MnFeBr4, ultrathin sheet, +2% in-plane uniaxial strain perpendicular to the shortest lattice vector
functional: r²SCAN
remark: doubtful: it includes the strain energy of another functional's geometry
strain energy per atom: -27.73 meV atom⁻¹

NaSn2As2 (space group R-3m), -1.2% uniaxial strain along [1-100]
functional: PET-OMAD-S (machine-learned potential)
strain energy per atom: 0.680 meV atom⁻¹
uniaxial stress (tension positive): -0.743 GPa